We ran hybrid DFT (HSE06) on a Ni_Co center in 2H-AgCoO₂ in P6₃/mmc, #194 and found that its transition level above valence band (+1/0) is 0.57 eV, its transition level below conduction band (+1/0) is 2.20 eV, its transition level above valence band (0/-1) is 1.32 eV and its transition level below conduction band (0/-1) is 1.44 eV.
When Cl on O's site in BaCa(CO3)2 in P21/m (site 2e at 0.64 0.25 0.51) is calculated with r2SCAN with HSE06 band edges (remark: further charges may be stable), the transition level above valence band (+1/0) is 3.33 eV, the transition level below conduction band (+1/0) is 3.39 eV, the transition level above valence band (0/-1) is 3.58 eV and the transition level below conduction band (0/-1) is 3.14 eV.